DFT results

With r²SCAN, we obtain for an ordered substitutional alloy with Sc occupying 1/4 of the Ga sites in gallium mononitride in P6_3mc (wurtzite structure, neutral Ga3ScN4 cell of symmetry P3m1, Sc fills whole (0001) planes, in tension along [0001], other stresses relaxed) a shortest Sc–N bond length at peak stress among bonds present in the unstrained crystal of 2.04 Å, a maximum Sc–N bond length at peak stress (bonds as defined in the unstrained crystal) of 2.51 Å, a shortest Ga–N bond length at peak stress among bonds present in the unstrained crystal of 1.97 Å and a maximum Ga–N bond length at peak stress (bonds as defined in the unstrained crystal) of 2.24 Å.